Relaxed structures from a DFT study of the reaction Rh(CH2CHCHCH2)(Cp)* → Rh(cyclo[CCHCHCHCH])(CH2CHCHCH2)* + H* on Rh(211) precovered with 7.9 O per nm²

They can include metastable forms and reference structures, such as a clean host or a free molecule. Learned potentials proposed many of the starting structures, and made any amorphous part.

A slab (O14Rh120), relaxed in rev-vdW-DF2 with the first 60 atoms held:
134
Lattice="13.4753 0 0 -2.6951 13.2031 0 0 0 25" pbc="T T F"
Rh 6.738 0 6
Rh -0.27 1.32 6
Rh 6.199 2.641 6
Rh -0.808 3.961 6
Rh 5.66 5.281 6
Rh -1.347 6.601 6
Rh 5.121 7.922 6
Rh -1.887 9.242 6
Rh 4.582 10.562 6
Rh -2.426 11.883 6
Rh 2.156 0.44 6.778
Rh 8.624 1.76 6.778
Rh 1.617 3.081 6.778
Rh 8.085 4.401 6.778
Rh 1.078 5.721 6.778
Rh 7.546 7.042 6.778
Rh 0.539 8.362 6.778
Rh 7.007 9.682 6.778
Rh 0 11.002 6.778
Rh 6.468 12.323 6.778
Rh 11.05 0.88 7.556
Rh 4.043 2.2 7.556
Rh 10.511 3.521 7.556
Rh 3.504 4.841 7.556
Rh 9.972 6.161 7.556
Rh 2.965 7.482 7.556
Rh 9.433 8.802 7.556
Rh 2.426 10.122 7.556
Rh 8.894 11.443 7.556
Rh 1.887 12.763 7.556
Rh 0 0 8.334
Rh 6.468 1.32 8.334
Rh -0.539 2.641 8.334
Rh 5.929 3.961 8.334
Rh -1.078 5.281 8.334
Rh 5.39 6.601 8.334
Rh -1.617 7.922 8.334
Rh 4.851 9.242 8.334
Rh -2.156 10.562 8.334
Rh 4.312 11.883 8.334
Rh 8.894 0.44 9.112
Rh 1.887 1.76 9.112
Rh 8.355 3.081 9.112
Rh 1.347 4.401 9.112
Rh 7.816 5.721 9.112
Rh 0.808 7.042 9.112
Rh 7.277 8.362 9.112
Rh 0.27 9.682 9.112
Rh 6.738 11.002 9.112
Rh -0.269 12.323 9.112
Rh 4.312 0.88 9.89
Rh 10.78 2.2 9.89
Rh 3.773 3.521 9.89
Rh 10.241 4.841 9.89
Rh 3.234 6.161 9.89
Rh 9.702 7.482 9.89
Rh 2.695 8.802 9.89
Rh 9.163 10.122 9.89
Rh 2.156 11.443 9.89
Rh 8.624 12.763 9.89
Rh 12.112 6.625 10.65
Rh 5.108 7.9 10.647
Rh 4.578 10.526 10.644
Rh 11.024 11.896 10.619
Rh 4.034 13.182 10.615
Rh 13.181 1.337 10.679
Rh 6.193 2.623 10.666
Rh 12.649 3.987 10.687
Rh 5.642 5.251 10.678
Rh 11.578 9.267 10.651
Rh 2.113 0.479 11.414
Rh 8.614 1.755 11.395
Rh 1.604 3.098 11.414
Rh 8.051 4.384 11.426
Rh 7.535 7.027 11.37
Rh 0.541 8.383 11.369
Rh 6.98 9.643 11.418
Rh -0.014 11.004 11.403
Rh 6.451 12.307 11.386
Rh 1.031 5.731 11.461
Rh 11.043 0.884 12.193
Rh 4.017 2.207 12.207
Rh 10.515 3.514 12.17
Rh 3.476 4.856 12.176
Rh 9.948 6.148 12.161
Rh 2.946 7.488 12.175
Rh 9.453 8.786 12.172
Rh 2.42 10.156 12.161
Rh 8.858 11.45 12.187
Rh 1.858 12.767 12.193
Rh 4.369 11.796 12.931
Rh 13.4 0.038 13.015
Rh 6.56 1.207 12.961
Rh 5.4 6.511 13.024
Rh -1.568 8.077 13.002
Rh 11.266 10.608 13.009
Rh 12.862 2.672 13.065
Rh 5.954 3.869 13.111
Rh 12.303 5.413 13.107
Rh 4.853 9.187 13.055
Rh 8.889 0.344 13.681
Rh 8.38 3.016 13.713
Rh 7.847 5.665 13.734
Rh 0.82 7.164 13.731
Rh 6.763 10.949 13.715
Rh 1.867 1.843 13.827
Rh 1.226 4.546 13.836
Rh 7.348 8.334 13.79
Rh 0.294 9.836 13.812
Rh -0.405 12.404 13.778
O 1.406 12.963 14.242
Rh 9.859 7.461 14.446
Rh 9.091 10.043 14.423
O -2.16 11.983 14.492
Rh 8.547 12.627 14.544
Rh 10.712 2.118 14.633
Rh 10.172 4.705 14.641
Rh 2.725 9.244 14.632
O 0.429 2.924 14.697
Rh 3.746 4.054 14.704
Rh 3.286 6.666 14.69
O 6.549 6.779 14.67
O -0.499 8.252 14.705
Rh 4.78 1.585 14.784
O 6.469 0.519 14.88
O 11.358 6.157 14.871
O 4.37 8.292 14.867
Rh 2.86 11.909 15.035
O 5.566 3.419 15.053
O 3.047 2.213 15.418
O 2.311 5.142 15.403
O 1.521 10.487 15.373
O 9.265 3.219 15.49
O 11.357 0.765 15.808
